Task: estimate the rev-vdW-DF2 result for the reaction Rh(C2H4)2(Cp)* → Rh(cyclo[CCHCHCHCH])(C2H4)2* + H* on Rh(211) precovered with 15.7 H per nm² (1.78 nm² cell) (remark: this method missed its lab check on clean surfaces' barriers; the clean surface was searched harder than the layer; it binds differently on the clean surface; the clean surface's value is doubtful).
Answer: ΔE_a,app (covered − clean), with gas-phase reference states 2.15 eV

Task: estimate the r2SCAN+rVV10//rev-vdW-DF2 result for the reaction Ru(acac)3* → Ru(acac)2* + acac* on Ru(0001) precovered with 1.3 acac per nm² (1.59 nm² cell, acac: acetylacetonate) (remark: the same calculation in rev-vdW-DF2 missed its lab check on clean surfaces' barriers; the barrier may be too high, as the path starts above the reactants' lowest state; DFT didn't follow the whole path; the clean surface's value is doubtful).
Answer: ΔE_a,app (covered − clean), with gas-phase reference states 1.26 eV